Task: estimate the BLYP+D3 result for a free-standing 2D crystal of ZnPS<sub>3</sub> in #12 (number of layers: 1).
Answer: average electron effective mass 0.28 m0

Task: estimate the HSE06 result for ordered Sc<sub>0.75</sub>Al<sub>0.25</sub>N (11-20) in #166 (6.2 Å thick film).
Answer: theoretical band gap E<sub>g</sub> 2.28 eV